Computed values

Formula & Case & Functional & Remark & Mo 3d5/2 core-electron binding energy (CEBE) from EF on a scale anchored to one measured line [eV] & ΔBE(Mo 3d5/2) vs. the substrate peak [eV] \\
\hline
clean Mo(110) surface & surface Mo atom (bonded to 10 Mo, and to 3 C of the adsorbate; 0.1 Å above the adsorbate-free surface's top heavy atom) beside the adsorbed product of the step RuCp2 → Ru(C5H5)* + C5H5*, at a coverage of 0.89/nm² & RPBE ΔSCF on r2SCAN+rVV10 geometries & its lab check passed, but had no case like this; the product may have lower forms & 227.77 & -0.13 \\